Simulation summary

Task: estimate the r²SCAN+rVV10 result for SnPd2S12 [#2].
Answer: crystal density 3.42 g/cm3, ΔE vs. competing phases 45 meV atom⁻¹ and cohesive energy E_c 3.48 eV atom⁻¹

Task: estimate the r²SCAN+rVV10 result for Y2Te2S [#62].
Answer: crystal density 5.24 g/cm3, ΔE vs. competing phases 110 meV atom⁻¹ and cohesive energy E_c 5.18 eV atom⁻¹